Simulation summary

low-density a-InGaZnO4 (ρ = 5.24 g/cm³), O atom (neighbours Ga at 1.83 Å (which has 4 O), In at 2.15 Å (5 O), In at 2.18 Å (5 O)), defect-free, melt-quenched sample 5, broadened by 1 eV, energy scale aligned to the experimental peak of ZnO by r2SCAN with a full core hole (remark: not checked against measurements; a learned potential made the glass) => σ_peak (O K-edge absorption, 1st of 2 peaks) 1.25 Mb, O K-edge XANES peak height (absolute cross section, 2nd of 2 peaks) 0.62 Mb